Cl_O in a-InGaZnO₄ (cooling rate 3 K/ps) (original local environment of the O site: 2 Zn at 2.02 and 2.10 Å, 2 In at 2.07 and 2.12 Å) was studied in DFT (r2SCAN) (remark: a learned potential made the glass; not checked against measurements; one site in one model; includes a lasting rearrangement of the glass), where its Fermi level, counted upwards from the conduction band minimum, at which the ion takes two electrons and parts into a neutral O vacancy and a distant ion (charge +1) equals 0.52 eV.